BaPu(BO3)2 (R-3) / r2SCAN meta-GGA / abs(m_spin) on Pu (SOC): 3.40 Bohr magnetons / total spin moment (SOC included): 3.84 μB per formula unit